{"compound": "Pm-3m VIr3(100) on Fm-3m LaSe(100)", "method": "r2SCAN+rVV10", "work of separation W_sep [J/m²]": 2.84, "shortest interatomic distance across the interface [angstrom]": 2.69, "Φ(VIr3) − Φ(LaSe) [eV]": 2.84}
{"compound": "β-Al0.25Ga1.75O3/β-Al1.25In0.25Ga0.5O3 on β-Al0.25Ga1.75O3(010)", "method": "a dielectric-dependent hybrid + SOC", "conduction band offset (β-Al1.25In0.25Ga0.5O3 relative to β-Al0.25Ga1.75O3) [eV]": 0.494, "theoretical Eg(β-Al0.25Ga1.75O3) [eV]": 5.310, "theoretical Eg(β-Al1.25In0.25Ga0.5O3) [eV]": 5.965}
{"compound": "V-terminated V2AlC (0001)–Ru (0001) interface", "method": "r2SCAN+rVV10", "metal–substrate distance [angstrom]": 2.12}
{"compound": "Fm-3m NdSb(100) on P4/nmm TmOI(001)", "method": "r2SCAN+rVV10", "shortest interatomic distance across the interface [angstrom]": 3.79, "interface dipole potential step ΔV [eV]": 0.34}